Computed values

amorphous Si3N4 with 4.3 NH2 and 4.3 NH per nm², reaction N-H* + Co(iPr-amd)2 → N-Co(iPr-amd)* + HiPr-amd (Co(iPr-amd)2 = bis(N,N'-diisopropylacetamidinato)cobalt), 2.33 nm² cell, gas at 10 Pa
functional: transition-state theory on ωB97M-V//r²SCAN+rVV10
remark: not checked against measurements; its edge-sharing tetrahedra may be unusually reactive; one patch of a glass that a learned potential made; the slab has a lower form
E_a for desorption of the gaseous product (Arrhenius, 250 °C): 1.04 eV
log10 of the rate coefficient for desorption of the gaseous product in s⁻¹ at 250 °C: 9.3

wurtzite CoO(0001) with 5.7 bridging OH per nm² (a model of cobalt's native oxide), carrying the product of O-H* + RuCpEt(CO)2 → O-RuEt(CO)2* + CpH, reaction RuEt(CO)2* + H2 → RuH(CO)2* + C2H6, lateral cell area 1.40 nm², under 10 Pa of gas
functional: transition-state theory on HSE06-D3(BJ)//r²SCAN+rVV10
remark: not checked against measurements
E_a for desorption of the gaseous product (Arrhenius, 250 °C): 0.21 eV
log10 of the rate coefficient for desorption of the gaseous product in s⁻¹ at 250 °C: 11.8

amorphous HfO2 with 6.7×10¹⁴ OH/cm², reaction C5H9O2* + H2O → tBuCOOH + OH* at a full inhibitor layer of pivalic acid (bound by tBuCOOH + OH* → C5H9O2* + H2O; 3.3 per nm²), lateral cell area 1.19 nm², under 10 Pa of gas
functional: transition-state theory on optB88-vdW//r²SCAN+rVV10
remark: r2SCAN+rVV10 missed its lab check on layers' densities and losses; one patch of a glass that a learned potential made
E_a for desorption of the gaseous product (Arrhenius, 250 °C): 1.00 eV
log10 of the rate coefficient for desorption of the gaseous product in s⁻¹ at 250 °C: 9.2

amorphous SiO2 (4.1 OH per nm²) after chemisorption of molybdenocene dihydride (MoCp2H2) as O-MoH(C5H5)2* at O-H* sites with release of H2, reaction MoH(C5H5)2* + H2 → MoH2(C5H5)2* + H* (with that H on an atom that held the fragment, and then MoC10H12 leaves to the gas), lateral cell area 1.45 nm², under 10 Pa of gas
functional: transition-state theory on HSE06-D3(BJ)//r²SCAN+rVV10
remark: not checked against measurements; one patch of a glass that a learned potential made; the precursor's own reaction is doubtful; the slab has a lower form
E_a for desorption of the gaseous product (Arrhenius, 250 °C): 1.19 eV
log10 of the rate coefficient for desorption of the gaseous product in s⁻¹ at 250 °C: 7.1

Si(100)-(2×1), with one H on each dimer atom, carrying the product of Si-H* + Mo(NMe2)4 → Si-Mo(NMe2)3* + HNMe2, reaction Mo(NMe2)3* + H2 → MoH(NMe2)2* + HNMe2, lateral cell area 1.18 nm², under 10 Pa of gas
functional: transition-state theory on HSE06-D3(BJ)//r²SCAN+rVV10
remark: not checked against measurements; the precursor's own reaction is doubtful
E_a for desorption of the gaseous product (Arrhenius, 250 °C): 0.64 eV
log10 of the rate coefficient for desorption of the gaseous product in s⁻¹ at 250 °C: 11.0

clean (100)-oriented TiN surface, reaction [C4H9S]* + GaCl3 → Cl* + [C4H9S]GaCl2 at a full inhibitor layer of butanethiol (bound by BuSH → C4H9S* + ½ H2; 5.6 per nm²), less one molecule per cell,, lateral cell area 1.78 nm², under 10 Pa of gas
functional: transition-state theory on rev-vdW-DF2//r²SCAN+rVV10
remark: not checked against measurements; in the adsorbed product the ligand only bridges to the surface; the reference layer relaxed to a lower form; with estimated vibrations
E_a for desorption of the gaseous product (Arrhenius, 250 °C): 0.91 eV
log10 of the rate coefficient for desorption of the gaseous product in s⁻¹ at 250 °C: 10.9

GaN(0001) with a mixed 3:1 OH:H2O termination, one group on every top Ga atom, reaction O-H* + MoF6 → O-MoF5* + HF, lateral cell area 1.05 nm², under 10 Pa of gas
functional: transition-state theory on ωB97M-V//r²SCAN+rVV10
remark: not checked against measurements; the polar slab has an unscreened field; the slab has a lower form
E_a for desorption of the gaseous product (Arrhenius, 250 °C): 0.72 eV
log10 of the rate coefficient for desorption of the gaseous product in s⁻¹ at 250 °C: 10.2

amorphous MoO3 with 4.1 OH per nm² (a model of molybdenum's native oxide), reaction [C4H9O3P]H* + Hf(NMe2)4 → [C4H9O3P]Hf(NMe2)3* + HNMe2 (Hf(NMe2)4 = tetrakis(dimethylamido)hafnium) at a full inhibitor layer of butylphosphonic acid (bound by BuPO3H2 + OH* → PC4H10O3* + H2O; 3.4 per nm²), 1.46 nm² cell, gas at 10 Pa
functional: transition-state theory on r²SCAN+rVV10
remark: not checked against measurements; a chelated product may be lower; an upper limit; may be too low, as electrons probably enter the slab's coarsely sampled conduction band; one patch of a glass that a learned potential made; with estimated vibrations
E_a for desorption of the gaseous product (Arrhenius, 250 °C): 0.81 eV
lg(A/s⁻¹), desorption of the gaseous product, T = 250 °C: 15.0
log10 of the rate coefficient for desorption of the gaseous product in s⁻¹ at 250 °C: 7.1

amorphous WO3 slab with a surface OH density of 4.1 per nm², modeling the native oxide on tungsten, reaction O-H* + MoO2Cl2 → O-MoO2Cl* + HCl at a full inhibitor layer of butylphosphonic acid (bound by BuPO3H2 + OH* → PC4H10O3* + H2O; 1.4 per nm²), lateral cell area 1.46 nm², under 10 Pa of gas
functional: transition-state theory on optB88-vdW//r²SCAN+rVV10
remark: not checked against measurements; one patch of a glass that a learned potential made; with estimated vibrations
E_a for desorption of the gaseous product (Arrhenius, 400 °C): 0.41 eV
log10 of the rate coefficient for desorption of the gaseous product in s⁻¹ at 400 °C: 12.7

amorphous Al2O3 with 7.2×10¹⁴ OH/cm², reaction O-H* + SiMe2(C2H4CF3)(NMe2) → O-SiMe2(C2H4CF3)* + HNMe2 (SiMe2(C2H4CF3)(NMe2) = (dimethylamino)dimethyl(3,3,3-trifluoropropyl)silane), lateral cell area 1.11 nm², under 10 Pa of gas
functional: transition-state theory on HSE06-D3(BJ)//r²SCAN+rVV10
remark: not checked against measurements; one patch of a glass that a learned potential made; the slab has a lower form
E_a for desorption of the gaseous product (Arrhenius, 250 °C): 0.72 eV
log10 of the rate coefficient for desorption of the gaseous product in s⁻¹ at 250 °C: 10.2

hydroxylated ZrO2(-111) in the monoclinic phase, with 4.5 bridging OH/nm², reaction O-H* + Ru(EtCp)(dmpd) → O-Ru(EtCp)* + Hdmpd (Ru(EtCp)(dmpd) = (2,4-dimethylpentadienyl)(ethylcyclopentadienyl)ruthenium), lateral cell area 1.33 nm², under 10 Pa of gas
functional: transition-state theory on r²SCAN+rVV10
remark: not checked against measurements
E_a for desorption of the gaseous product (Arrhenius, 250 °C): 0.72 eV
lg(A/s⁻¹), desorption of the gaseous product, T = 250 °C: 19.0
log10 of the rate coefficient for desorption of the gaseous product in s⁻¹ at 250 °C: 12.1

bare Cu(111), reaction [C2H4S2]H* + Ru(EtCp)2 → [C2H4S2]Ru(EtCp)* + EtCpH (Ru(EtCp)2 = bis(ethylcyclopentadienyl)ruthenium) at a full inhibitor layer of 1,2-ethanedithiol (bound by ethanedithiol → C2H5S2* + ½ H2; 6.1 per nm²), less one molecule per cell,, 1.48 nm² cell, gas at 10 Pa
functional: transition-state theory on optB88-vdW//r²SCAN+rVV10
remark: not checked against measurements; the reference layer relaxed to a lower form; with estimated vibrations
E_a for desorption of the gaseous product (Arrhenius, 250 °C): 2.20 eV
log10 of the rate coefficient for desorption of the gaseous product in s⁻¹ at 250 °C: -3.5

4H-SiC(0001), with one OH on each top Si atom, reaction Mo(PhEt)2 → Mo(PhEt)* + PhEt (Mo(PhEt)2 = bis(ethylbenzene)molybdenum), 0.98 nm² cell, gas at 10 Pa
functional: transition-state theory on r²SCAN+rVV10
remark: not checked against measurements; on the hexagonally stacked one of this polytype's two terraces; the path was followed in a higher electronic state
E_a for desorption of the gaseous product (Arrhenius, 250 °C): 0.57 eV
lg(A/s⁻¹), desorption of the gaseous product, T = 250 °C: 17.2
log10 of the rate coefficient for desorption of the gaseous product in s⁻¹ at 250 °C: 11.8

non-crystalline RuO2 skin on Ru(0001) carrying 3.8 OH groups per nm² (native oxide of ruthenium, modelled), reaction O-H* + HfCp2Cl2 → O-Hf(C5H5)2Cl* + HCl (HfCp2Cl2 = dichlorobis(cyclopentadienyl)hafnium), lateral cell area 1.57 nm², under 10 Pa of gas
functional: transition-state theory on rev-vdW-DF2//r²SCAN+rVV10
remark: not checked against measurements; its electronic state is in doubt; one patch of a glass that a learned potential made
E_a for desorption of the gaseous product (Arrhenius, 250 °C): 0.46 eV
log10 of the rate coefficient for desorption of the gaseous product in s⁻¹ at 250 °C: 10.7

Cu2O(100) with 5.6 bridging OH per nm² (a model of copper's native oxide), carrying the product of O-H* + CoCp2 → O-Co(C5H5)* + CpH, reaction Co(C5H5)* + H2 → CoH* + CpH, 1.43 nm² cell, gas at 10 Pa
functional: transition-state theory on HSE06-D3(BJ)//r²SCAN+rVV10
remark: not checked against measurements; its electronic state is in doubt; the precursor's own reaction is doubtful
E_a for desorption of the gaseous product (Arrhenius, 250 °C): 0.89 eV
log10 of the rate coefficient for desorption of the gaseous product in s⁻¹ at 250 °C: 9.7

bare (111) face of platinum, reaction C4H7O* + H2O → butanal + OH* at a full inhibitor layer of butanal (bound by butanal → C4H7O* + ½ H2; 5.4 per nm²), lateral cell area 1.67 nm², under 10 Pa of gas
functional: transition-state theory on optB88-vdW//r²SCAN+rVV10
remark: r2SCAN+rVV10 missed its lab check on layers' densities and losses; other bonds change too
E_a for desorption of the gaseous product (Arrhenius, 250 °C): 0.96 eV
log10 of the rate coefficient for desorption of the gaseous product in s⁻¹ at 250 °C: 8.4

bare (110) face of tungsten, reaction [C2H6N]* + WF6 → F* + [C2H6N]WF5 at a full inhibitor layer of bis(dimethylamino)dimethylsilane (bound by SiMe2(NMe2)2 → SiC4H12N* + C2H6N*; 1.3 per nm²), lateral cell area 1.48 nm², under 10 Pa of gas
functional: transition-state theory on r²SCAN+rVV10
remark: not checked against measurements; other bonds change too; with estimated vibrations
E_a for desorption of the gaseous product (Arrhenius, 400 °C): 1.63 eV
lg(A/s⁻¹), desorption of the gaseous product, T = 400 °C: 19.6
log10 of the rate coefficient for desorption of the gaseous product in s⁻¹ at 400 °C: 7.4

bare C54-TiSi2(001), reaction C4H10O3P* + H2 → BuPO3H2 + H* at a full inhibitor layer of butylphosphonic acid (bound by BuPO3H2 → PC4H10O3* + H*; 3.8 per nm²), 1.57 nm² cell, gas at 10 Pa
functional: transition-state theory on optB88-vdW//r²SCAN+rVV10
remark: r2SCAN+rVV10 missed its lab check on layers' densities and losses; may be too slow, as its settled product isn't used; the slab has a lower form
E_a for desorption of the gaseous product (Arrhenius, 250 °C): 3.23 eV
log10 of the rate coefficient for desorption of the gaseous product in s⁻¹ at 250 °C: -10.7

AlN(0001), with NH2 on three in four of the top Al atoms and NH3 on the rest, carrying the product of N-H* + Ru(dmpd)2 → N-Ru(dmpd)* + Hdmpd, reaction Ru(dmpd)* + H2 → RuH* + Hdmpd, lateral cell area 1.00 nm², under 10 Pa of gas
functional: transition-state theory on rev-vdW-DF2//r²SCAN+rVV10
remark: not checked against measurements; a structure isn't fully relaxed; the polar slab has an unscreened field; the precursor's own reaction is doubtful; the reference surface relaxed to a lower form
E_a for desorption of the gaseous product (Arrhenius, 250 °C): 2.55 eV
log10 of the rate coefficient for desorption of the gaseous product in s⁻¹ at 250 °C: -5.2

bare (0001) face of cobalt, reaction [C4H9S]* + MoCl5 → Cl* + [C4H9S]MoCl4 at a full inhibitor layer of butanethiol (bound by BuSH → C4H9S* + ½ H2; 6.1 per nm²), lateral cell area 1.47 nm², under 10 Pa of gas
functional: transition-state theory on optB88-vdW//r²SCAN+rVV10
remark: not checked against measurements; the separated products may be too high; with estimated vibrations
E_a for desorption of the gaseous product (Arrhenius, 400 °C): 0.88 eV
log10 of the rate coefficient for desorption of the gaseous product in s⁻¹ at 400 °C: 13.1

bare (0001) face of ruthenium, reaction C8H17S* + H2 → OctSH + H* at a full inhibitor layer of 1-octanethiol (bound by OctSH → C8H17S* + ½ H2; 5.7 per nm²), lateral cell area 1.57 nm², under 10 Pa of gas
functional: transition-state theory on rev-vdW-DF2//r²SCAN+rVV10
remark: r2SCAN+rVV10 missed its lab check on layers' densities and losses
E_a for desorption of the gaseous product (Arrhenius, 250 °C): 1.99 eV
log10 of the rate coefficient for desorption of the gaseous product in s⁻¹ at 250 °C: 0.9

hydroxylated rutile SnO2(110), with 4.7 terminal OH and 4.7 bridging OH per nm², reaction O-H* + Ru(EtCp)2 → O-Ru(EtCp)* + EtCpH (Ru(EtCp)2 = bis(ethylcyclopentadienyl)ruthenium) at a full inhibitor layer of (dimethylamino)trimethylsilane (bound by SiMe3(NMe2) + H* → SiC3H9* + C2H7N; 2.3 per nm²), less one molecule per cell,, lateral cell area 1.29 nm², under 10 Pa of gas
functional: transition-state theory on r²SCAN+rVV10
remark: not checked against measurements; sensitive to the slab's thickness; with estimated vibrations
E_a for desorption of the gaseous product (Arrhenius, 250 °C): 1.58 eV
lg(A/s⁻¹), desorption of the gaseous product, T = 250 °C: 17.3
log10 of the rate coefficient for desorption of the gaseous product in s⁻¹ at 250 °C: 2.1

(2×1)-O/Mo(110) with 1/2 ML of O at 3-fold sites, reaction [C4H9S]* + MoCl5 → Cl* + [C4H9S]MoCl4 at a full inhibitor layer of butanethiol (bound by BuSH → C4H9S* + ½ H2; 5.0 per nm²), lateral cell area 1.82 nm², under 10 Pa of gas
functional: transition-state theory on r²SCAN+rVV10
remark: not checked against measurements; each molecule is taken to wait as the bound ion; the separated products may be too high; with estimated vibrations
E_a for desorption of the gaseous product (Arrhenius, 400 °C): 1.53 eV
lg(A/s⁻¹), desorption of the gaseous product, T = 400 °C: 19.6
log10 of the rate coefficient for desorption of the gaseous product in s⁻¹ at 400 °C: 8.1

amorphous InGaZnO4 with 6.9×10¹⁴ OH/cm², reaction O-H* + Hf(MeCp)2Me(OMe) → O-Hf(MeCp)2Me* + MeOH (Hf(MeCp)2Me(OMe) = methoxo(methyl)bis(methylcyclopentadienyl)hafnium), lateral cell area 1.16 nm², under 10 Pa of gas
functional: transition-state theory on ωB97M-V//r²SCAN+rVV10
remark: not checked against measurements; one patch of a glass that a learned potential made; the slab has a lower form; with estimated vibrations
E_a for desorption of the gaseous product (Arrhenius, 250 °C): 1.12 eV
log10 of the rate coefficient for desorption of the gaseous product in s⁻¹ at 250 °C: 6.3

amorphous Ta2O5 with 4.7 OH per nm², carrying the product of O-H* + Ru(acac)2(CO)2 → O-Ru(acac)(CO)2* + Hacac, reaction Ru(acac)(CO)2* + H2 → RuH(CO)2* + Hacac, lateral cell area 1.27 nm², under 10 Pa of gas
functional: transition-state theory on ωB97M-V//r²SCAN+rVV10
remark: not checked against measurements; one patch of a glass that a learned potential made; the precursor's own reaction is doubtful; the reference surface relaxed to a lower form; the slab has a lower form
E_a for desorption of the gaseous product (Arrhenius, 250 °C): 0.68 eV
log10 of the rate coefficient for desorption of the gaseous product in s⁻¹ at 250 °C: 11.5